Simulation summary

PBEsol predicts that AuAg₉InBi (Pm, monoclinic) has a mass per unit volume of 11.46 g/cm³, an average nearest-neighbor distance of 2.874 Å, a cell parameter a of 5.939 Å, a b-axis length of 4.085 Å, a lattice constant c of 9.374 Å and a conventional unit cell angle β of 108.2 degrees. PBE predicts that Nb₃WSi₈ (Immm, orthorhombic) has a mass per unit volume of 6.553 g/cm³, an average nearest-neighbor distance of 2.667 Å, a cell parameter a of 4.623 Å, a b-axis length of 8.145 Å, a lattice constant c of 9.250 Å and a mean distance between the niobium site and the 10 closest atoms of 2.693 Å. PBEsol predicts that In₂AuCl₃ (P3̄m1, trigonal) (P = 3 GPa) has a mass per unit volume of 6.065 g/cm³, an average nearest-neighbor distance of 2.856 Å, a d_min(In–first shell) of 2.988 Å, a maximum distance from In to its first-shell neighbors of 3.025 Å and a relative volume variation of -7.038 %. PBEsol predicts that Hf₄NbTa₅Si₆ (P3, trigonal) has a mass per unit volume of 11.69 g/cm³, an average nearest-neighbor distance of 2.632 Å, a cell parameter a of 7.641 Å, a lattice constant c of 5.281 Å and a mean distance between the niobium site and the 8 closest atoms of 2.685 Å. PBEsol gives Hf₃Nb₃CN₅ (P2/m, monoclinic) a mass per unit volume of 11.20 g/cm³, an average nearest-neighbor distance of 2.198 Å, a cell parameter a of 5.479 Å, a b-axis length of 3.148 Å, a lattice constant c of 7.704 Å and a conventional unit cell angle β of 90.76 degrees. PBEsol gives KLaSn₂Se₆ (P4/mmm, tetragonal) a mass per unit volume of 5.151 g/cm³, an average nearest-neighbor distance of 2.841 Å, a cell parameter a of 5.123 Å, a lattice constant c of 10.92 Å and a mean distance between the selenium site and the 2 closest atoms of 2.714 Å. LDA gives KLaSn₂O₆ (P4/mmm, tetragonal) a mass per unit volume of 6.507 g/cm³, an average nearest-neighbor distance of 2.166 Å, a cell parameter a of 4.011 Å, a lattice constant c of 8.111 Å and a mean distance between the tin site and the 6 closest atoms of 2.029 Å. PBE+D3(BJ) predicts that Ag4C2N3F3 (P-62m) has a mass per unit volume of 5.004 g/cm³, an average nearest-neighbor distance of 1.672 Å, a cell parameter a of 5.090 Å and a mean distance between the silver site and the 3 closest atoms of 2.360 Å. r²SCAN predicts that Sr₂SnTiO₆ (P4/mmm, tetragonal) has a mass per unit volume of 5.708 g/cm³, an average nearest-neighbor distance of 2.131 Å, a cell parameter a of 3.999 Å, a lattice constant c of 7.966 Å and a mean distance between the tin site and the 6 closest atoms of 2.019 Å. PBE+D3(BJ) gives ZrPtS₂Se₂ (C2/m, monoclinic) a mass per unit volume of 6.724 g/cm³, an average nearest-neighbor distance of 2.493 Å, a cell parameter a of 12.27 Å, a b-axis length of 3.680 Å, a lattice constant c of 5.947 Å and a conventional unit cell angle β of 110.8 degrees. PBE gives Ag₃BrI₂ (P3̄m1, trigonal) a mass per unit volume of 6.530 g/cm³, an average nearest-neighbor distance of 3.016 Å, a cell parameter a of 4.302 Å, a lattice constant c of 10.43 Å and a mean distance between the silver site and the 6 closest atoms of 3.032 Å. PBE predicts that willemite-II silicon nitride (-1% uniaxial deformation along [001]) has a mass per unit volume of 3.423 g/cm³, an average nearest-neighbor distance of 1.753 Å, a d_min(N–first shell) of 1.753 Å, a maximum distance from N to its first-shell neighbors of 1.755 Å and a mean transverse strain ε_trans of 0.339 %. Experiment gives unstrained Si3N4 (phase not stated) a density of 3.184 g/cm³.